First-principles data

an α-In2Se3-type monolayer of In2S2Se (S-In-S-In-Se from the bottom), the polar form is the one with its fourfold metal below, in a form that is polar, but stacked as AbBaC, on its own relaxed lattice / r²SCAN+rVV10 (remark: not checked against measurements) / energy difference ΔE with respect to the polar phase 5.40 meV per 5-atom cell
Al₂Se₃ analogue of monolayer α-In₂Se₃, in a form with sixfold metals and the middle anion centred (AbCaB), on the polar form's lattice / HSE06 on r²SCAN+rVV10 geometries (remark: not checked against measurements) / energy difference ΔE with respect to the polar phase 295.13 meV per 5-atom cell
Al₂Te₃ analogue of monolayer α-In₂Se₃, in a form with sixfold metals and the middle anion centred (AbCaB), on its own relaxed lattice / DFT-PBEsol (remark: not checked against measurements; the gap closes away from the polar form, so it's sensitive to the k-mesh) / energy difference ΔE with respect to the polar phase 73.48 meV per 5-atom cell
an α-In2Se3-type monolayer of In2S3, at -1% biaxial strain, in a form with sixfold metals and the middle anion off-centre, on the polar form's lattice / r²SCAN+rVV10 (remark: not checked against measurements) / energy difference ΔE with respect to the polar phase -54.99 meV per 5-atom cell
1L AlGaTe₃ (α-In₂Se₃ prototype, bottom→top Te-Al-Te-Ga-Te), the polar form is the one with its fourfold metal below, in a form with one fourfold metal, as in the reversed form, but sheared, on its own relaxed lattice / DFT (r2SCAN) (remark: not checked against measurements; the gap closes away from the polar form, so it's sensitive to the k-mesh; the polar form is unstable) / energy difference ΔE with respect to the polar phase -256.85 meV per 5-atom cell
one-layer GaInSe₂Te sheet isostructural with α-In₂Se₃, atomic layers Se-Ga-Te-In-Se counted from the bottom, the polar form is the one with its fourfold metal below, in a form with sixfold metals and the middle anion centred (AbCaB), on the polar form's lattice / DFT (r2SCAN) (remark: not checked against measurements; rough, as the gap is nearly or fully closed; the gap closes away from the polar form, so it's sensitive to the k-mesh) / energy difference ΔE with respect to the polar phase 343.54 meV per 5-atom cell
Ga₂S₃ analogue of monolayer α-In₂Se₃, at +1% biaxial strain, in a form with both metals fourfold, on the polar form's lattice / DFT (r2SCAN) (remark: not checked against measurements) / energy difference ΔE with respect to the polar phase 54.00 meV per 5-atom cell
one-layer AlInS₂Se sheet isostructural with α-In₂Se₃, atomic layers S-Al-Se-In-S counted from the bottom, the polar form is the one with its fourfold metal below, in a form with sixfold metals and the middle anion centred (AbCaB), on the polar form's lattice / HSE06 on r²SCAN+rVV10 geometries (remark: not checked against measurements) / energy difference ΔE with respect to the polar phase 166.42 meV per 5-atom cell
1L AlInTe₃ (α-In₂Se₃ prototype, bottom→top Te-Al-Te-In-Te), the polar form is the one with its fourfold metal below, in a form with sixfold metals and the middle anion off-centre, on its own relaxed lattice / DFT-PBEsol (remark: not checked against measurements; the gap closes away from the polar form, so it's sensitive to the k-mesh) / energy difference ΔE with respect to the polar phase -35.86 meV per 5-atom cell